First-principles data

When the CN adlayer on the N-terminated ε-TaN(10-11) surface (supercell area of 1.12 nm²) is calculated with optB88-vdW//rev-vdW-DF2 (remark: not checked against measurements; the surface itself rearranges; a forced packing, past saturation), the average formation energy per adsorbate at a coverage of 12.5 nm⁻², relative to gas-phase CH4, NH3 and H2 is 2.67 eV.

When an O atom (bonded to 1 In, 2 Ga and 1 Zn; to 1 In and 2 Ga without the defect; 2.98 Å from the defect) at an O vacancy holding one H (charge +1; as H on metal; the missing O was bonded to 2 In and 1 Zn; nearest metals In at 1.9 Å, Zn at 2.3 Å, In at 2.6 Å, Ga at 2.9 Å and Ga at 3.3 Å) in amorphous 3:2:1 indium-gallium-zinc oxide is calculated with HSE06 on r2SCAN geometries (remark: such values missed their lab check; a learned potential made the glass; includes a lasting rearrangement of the glass), the ¹⁷O C_Q is 2.41 MHz.

We ran DD-PBE0 + transition-state theory with r2SCAN prefactors on oxygen vacancy in amorphous In–Ga–Zn–O (In:Ga:Zn = 1:3:2) (sample average) (remark: a learned potential made the glass; not checked against measurements) and found that its log₁₀(D / cm² s⁻¹) at 100 °C for EF = E_CBM, including trapping at q = 0 is -38.3, its log₁₀(D / cm² s⁻¹) at 200 °C for EF = E_CBM, including trapping at q = 0 is -30.3, its log₁₀(D / cm² s⁻¹) at 300 °C for EF = E_CBM, including trapping at q = 0 is -25.1 and its log₁₀(D / cm² s⁻¹) at 400 °C for EF = E_CBM, including trapping at q = 0 is -21.5.

We ran HSE on the V_Hf-V_O complex in hafnium dioxide (Pca21, orthorhombic) (charge state -1, total spin 1/2, O site with CN = 3 (avg. O–Hf 2.10 Å), point group ≈ C1) (remark: this charge is never the stable one; the electron may be partly the host's own) and found that its total spin-up minus spin-down population of the Hf atoms is -0.03 electrons and its total spin-up minus spin-down population of the O atoms is 1.03 electrons.

When AuIn2 (Fm-3m, cubic) (DFT-r2SCAN optimised crystal structure) is calculated with LAK + Boltzmann transport with a constant mean free path (remark: the same calculation in r2SCAN missed its lab check), the apparent carrier concentration from the magnitude of the mean Hall coefficient at 295 K is 5.70 ×10²² cm⁻³ and the Hall mobility at 295 K divided by the mean free path in nm is 0.959 cm2/V·s.

When an O atom (neighbours Zn at 1.91 Å (which has 4 O), Zn at 1.93 Å (4 O), Zn at 2.02 Å (3 O), Zn at 2.14 Å (3 O); 2.83 Å from the defect) at an O vacancy (charge 0; the missing O was bonded to 4 Zn; nearest metals Zn at 1.7 Å, Zn at 1.9 Å, Zn at 1.9 Å, Zn at 3.0 Å and In at 3.4 Å) in amorphous 1:1:4 indium-gallium-zinc oxide is calculated with LAK on r2SCAN geometries (remark: such values missed their lab check; a learned potential made the glass; the sign means little, as η is near 1), the ¹⁷O C_Q is 2.14 MHz and the electric-field-gradient (EFG) asymmetry η is 0.90.

When an interstitial Au atom in hydrogenated amorphous silicon containing 10 at.% hydrogen (Fermi level in the centre of the gap) is calculated with PBEsol on r2SCAN geometries (remark: not checked against measurements; a learned potential made the glass; no lower charge was tried), the lowest-energy charge state is -1 e.

When the reaction [C6H4N3]* + MoCl5 → Cl* + [C6H4N3]MoCl4 at a full inhibitor layer of benzotriazole (bound by benzotriazole + NH2* → C6H4N3* + NH3; 3.4 per nm²) on amorphous Si3N4 with 4.3 NH2 and 4.3 NH per nm² (1.16 nm² cell) is calculated with HSE06-D3(BJ)//r2SCAN+rVV10 (remark: not checked against measurements; from a constrained structure, not a true saddle; its edge-sharing tetrahedra may be unusually reactive; one patch of a glass that a learned potential made; the slab has a lower form), the ETS relative to the separated reactants is 0.48 eV and the activation energy from the adsorbed state is 1.32 eV.

We ran HSE06-D3(BJ)//r2SCAN+rVV10 on the etch step *AlF3 + HCl(g) → *AlF3-Cl + H (on 1 O) (HCl splitting its H-Cl bond) on fluorinated α-Al2O3(0001), with 15.3 bridging F per nm² (1.37 nm² supercell) (remark: not checked against measurements; a lower path may exist; a surface atom is also pulled from its site) and found that its activation barrier relative to the adsorbed state is 4.59 eV, its transition state energy with respect to the separated reactants is 4.41 eV and its highest overall barrier between any state and a later state on the energy profile is 4.59 eV.

When Pd5Ti3 (P4/mmm, tetragonal) (DFT-r2SCAN optimised crystal structure) is calculated with r²SCAN (remark: the lattice has imaginary phonons at 295 K in one or more functionals), the Sharvin conductance per unit area through the (001) plane is 0.320 ×10¹⁵ S/m², the Sharvin conductance per unit area through the (100) plane is 0.612 ×10¹⁵ S/m², the Sharvin conductance per unit area through the (110) plane is 0.616 ×10¹⁵ S/m², the Sharvin conductance per unit area through the (101) plane is 0.594 ×10¹⁵ S/m² and the Sharvin conductance per unit area through the (111) plane is 0.608 ×10¹⁵ S/m².

When O interstitial in amorphous In-Ga-Zn-O (In:Ga:Zn = 1:4:1) (site that forms a peroxide in charge state 0, with one O bonded to Ga at 1.96 Å and In at 2.28 Å and the other to Ga at 1.97 and 2.11 Å) is calculated with r²SCAN (remark: a learned potential made the glass; not checked against measurements, and a related check on crystals missed; a single hole may be bound too weakly; one site in one model), the effective correlation energy U is -0.95 eV.

When a Si dangling bond (backed by two Si and one O) near the interface of HfO2/SiO2 on Si(001) (0.5 Å into the Si from interface 4, the lower (001) face of Si against SiO2, total charge 0, reaction: Si-H + NH3 → Si-NH2 + H2) is calculated with HISS (remark: one path at one site in one model; the products have a lower arrangement; not checked against measurements), the Ea,rev is 1.17 eV.

When antipolar orthorhombic (Pbca) ZrO2 with Ba on 3.12% of the cation sites and compensating vacancies on 1.56% of the O sites (clamped to the polar phase's (001) plane at 0% biaxial strain, in its own lowest orientation, one quasi-random Zr31BaO63 cell) is calculated with HSE06 on r2SCAN+rVV10 geometries (remark: not checked against measurements), the energy difference from the polar Pca2_1 film, E − E_film(Pca2_1) is -7.9 meV per formula unit.

We ran ωB97M-V//ωB97X-D3(BJ) on the gas-phase dissociative ionization e⁻ + TiCpH2 → TiCpH + H⁺ + 2 e⁻ (remark: not checked against measurements) and found that its thermochemical threshold at 0 K is 15.87 eV.

When dissociation of adsorbed SiH2I into SiHI* and H* on Si-terminated t-MoSi2(112) (tetragonal) is calculated with harmonic transition-state theory on optB88-vdW//rev-vdW-DF2 (remark: the same calculation in rev-vdW-DF2 missed its lab check on barriers), the lg(k_fwd/s⁻¹) at 200 °C is 4.9, the lg(k_fwd/s⁻¹) at 300 °C is 6.2, the lg(k_fwd/s⁻¹) at 400 °C is 7.2 and the log10(k_rev/s⁻¹) at 300 °C, per site at unit coverages is 4.1.

When an O atom (in ClMoO2; bonded to Mo) of the adsorbed product of the step MoO2Cl2 → MoO2Cl* + Cl* on bare GaN(10-10) (coverage 1.01 per nm²) is calculated with r2SCAN ΔSCF on r2SCAN+rVV10 geometries (remark: not checked against measurements; the product may have lower forms; less sure, as electrons probably drifted into a level that the hole pulls down), the O 1s CLS vs. Mo-bonded O in gas-phase MoO2Cl2 is -2.35 eV and the core-hole screening part of the O 1s CLS relative to O bonded to Mo in an isolated MoO2Cl2 molecule is -2.07 eV.